Simulation summary

r2SCAN on HSE06 geometries run on sapphire (aluminum(III) oxide), point defect Ir_Al, charge +2, spin 1, about C1 symmetry, nucleus: O with 3 Al at 1.88 to 2.04 Å and 1 Ir at 1.95 Å, 1.95 Å from the atom with the most spin (remark: the sign means little, as η is near 1) finished: C_Q(¹⁷O) = -5.16 MHz
hybrid DFT (HSE06) run on an O vacancy with added 2 F near the interface of SiO2 on the polar faces of GaN, 1.4 Å into the amorphous SiO2 from interface 2, the N face, (000-1), of GaN against SiO2 (remark: one site in one model) finished: total spin magnetic moment (q = 0) = 0.00 μ_B
r2SCAN+rVV10 run on polar orthorhombic (Pca21) Hf0.5Zr0.5O2, Hf16Zr16O64 SQS (one configuration), (011) film strained biaxially by +2%, collective polarization reversal, o-t-o path (remark: not checked against measurements; the tetragonal structure is distorted) finished: energy barrier for polarization reversal = 59.9 meV per formula unit, spontaneous polarization P_s (half the switched charge along c) = 48.1 μC/cm2, spontaneous polarization P_s perpendicular to the film plane = 33.3 μC/cm2
ωB97M-V/SMD//B3LYP-D4 run on Si-Si bond oxidation in an aqueous medium with ClO⁻ as the oxidant (silicon represented by a SiH(SiH3)(OH)-SiH3 cluster), 3 additional explicit water molecules, 1 M etchant, single-step oxidation (remark: this method missed its lab check; the change with temperature is unreliable; only the oxidant's O transfer was searched, and its Cl transfer may be much faster) finished: effective activation Gibbs energy at 80 °C (maximum rise above the lowest preceding minimum, reactants included) = 47.7 kJ/mol, base-10 logarithm of the per-bond Eyring rate in s⁻¹ at 80 °C and an etchant concentration of 1 mol L⁻¹ = 5.8
DD-RSH-CAM run on wurtzite beryllium monoxide [P63mc, #186], point defect Ta_i (remark: the guest may have taken a host atom's site) finished: r_min(Ta–O), charge state q = +4 = 1.86 angstrom, r_min(Ta–O), charge state q = +3 = 1.90 angstrom, r_min(Ta–O), charge state q = +1 = 1.98 angstrom
DFT (r2SCAN) run on tungsten monocarbide [P-6m2, #187], WC prototype, tensile loading in the [0001] direction at a fixed negative pressure of magnitude 2 GPa, other stresses relaxed, stress and strain referenced to the hydrostatic state finished: d(W–C) of the most stretched bond at tensile strain ε = 0% = 2.203 angstrom, d(W–C) of the most stretched bond at tensile strain ε = 1% = 2.210 angstrom, d(W–C) of the most stretched bond at tensile strain ε = 2.5% = 2.221 angstrom, d(W–C) of the most stretched bond at tensile strain ε = 5% = 2.239 angstrom, d(W–C) of the most stretched bond at tensile strain ε = 7.5% = 2.259 angstrom, d(W–C) of the most stretched bond at tensile strain ε = 10% = 2.279 angstrom
rev-vdW-DF2 run on clean Cu(111) surface, band of the symmetric Mo-O stretch of O bonded to Cu and Mo (one mode per cell) at the reacting site after the step MoO2Cl2 → MoO2Cl* + Cl*, computational cell 0.9 nm² in area (remark: not checked against measurements; the product may have lower forms) finished: infrared intensity I_⊥ (per cell, field perpendicular to the surface plane) = 3.7 km/mol
r2SCAN on HSE06 geometries run on cubic diamond (carbon), point defect Os_C, charge -1, spin 1/2, about C3v symmetry, nucleus: C with 4 C at 1.49 to 1.56 Å, 2.7 Å from the atom with the most spin, mean of 3 alike (remark: in a test radical the isotropic part was over 25% off the all-electron value) finished: A_iso(¹³C) = 14.2 MHz, axial component b of the carbon-13 hyperfine tensor (A∥ = a + 2b) = 1.09 MHz